Within GGA-PBEsol, CoGe$_{4}$Ir$_{3}$La$_{4}$ (space group I-42m) is found to have a ΔH$_{mix}$ relative to LaCoGe (P4/nmm) and LaIrGe (P4/nmm) of 6.228 meV atom⁻¹, a Poisson's ratio ν$_{H}$ in the Hill approximation of 0.287, a v$_{L}$ (polycrystal) of 3.574 km/s, a transverse wave speed c$_{T}$ in a polycrystalline solid of 1.952 km/s and a Debye temperature from elastic constants of 235.1 K.